According to r2SCAN, decohesion between adjacent (101) planes in HfO2 in P21/c, #14 (baddeleyite polymorph, lattice parameters a < b < c, monoclinic angle 100°, split between atomic planes spaced by 1.10 Å to give two oxygen-terminated surfaces) has a density of broken bonds of 24.3 per nm² and a longitudinal elastic stiffness along the plane's normal of 361 GPa.